Calculated properties

PBEsol on r2SCAN+rVV10 geometries gives a Pca2_1 ZrO2 (111) slab in vacuum (6 cation layers) (polar axis c, with 1 × (OH⁻ added on the positive face and H⁺ added on the negative face), doped with 2 N for O and 1 O vacancy per 46 Å² cell, dopants in the outermost cation layer at the polarization's negative face) (remark: the same calculation in r2SCAN+rVV10 missed its lab check; includes a lasting rearrangement of the host; the doped film is only metastable with the dopants in the middle) a segregation energy from the film's middle (negative if favorable) of -0.530 eV per N.